Calculated properties

## w-aluminum nitride, Fe_Al, charge +1, spin 2, about C3v symmetry, nucleus: Al with 4 N at 1.89 Å, 5.01 Å from the atom with the most spin
HSE06 hybrid DFT results
remark: the isotropic part lacks core polarization
isotropic hyperfine parameter a for ²⁷Al: -0.87 MHz
²⁷Al anisotropic hyperfine constant b (A∥ = a + 2b): 0.11 MHz

## α-alumina [No. 167], Ga_Al–Y_Al, charge +1, spin 1/2, about C1 symmetry, nucleus: Al with 6 O at 1.80 to 2.02 Å, 2.0 Å from the atom with the most spin
HSE06 hybrid DFT results
remark: the isotropic part lacks core polarization
isotropic hyperfine parameter a for ²⁷Al: -11.3 MHz
²⁷Al anisotropic hyperfine constant b (A∥ = a + 2b): 0.70 MHz

## HfZrO4 (HZO) [No. 7], Al_Zr–Y_Hf, polar orthorhombic phase, Hf and Zr in alternate (001) planes, charge -1, spin 1/2, about C1 symmetry, nucleus: Al with 6 O at 1.92 to 2.01 Å, part of the defect, 1.92 Å from the atom with the most spin
HSE06 hybrid DFT results
remark: this charge is never the stable one; the isotropic part lacks core polarization
isotropic hyperfine parameter a for ²⁷Al: -26.4 MHz
²⁷Al anisotropic hyperfine constant b (A∥ = a + 2b): 1.09 MHz

## monoclinic hafnium oxide, Al_Hf–W_Hf, charge 0, spin 1/2, about C1 symmetry, nucleus: Al with 6 O at 1.85 to 2.18 Å, part of the defect, 3.8 Å from the atom with the most spin
DD-PBE0 on HSE06 geometries results
remark: the isotropic part lacks core polarization
isotropic hyperfine parameter a for ²⁷Al: 1.83 MHz
²⁷Al anisotropic hyperfine constant b (A∥ = a + 2b): 0.47 MHz